DFT results

At the PET-OMAD-S (machine-learned potential) level, TaRu2Al [P4/mmm, no. 123] (applied [100]–[001] shear of +2.25%) shows a total energy per atom referenced to zero strain of 2.620 meV/atom and a shear component of the stress tensor of 2.590 GPa.